Simulation summary

[r2SCAN] chlorine at the [1-10] tilt Σ11 (113) symmetric coincidence-site-lattice grain boundary in FCC Cu, substituting for Cu 1.2 Å from the boundary plane, one solute atom per 0.85 nm² (remark: this method missed its lab check): energy change on moving the solute from a substitutional site in bulk Cu to the segregation site = -0.51 eV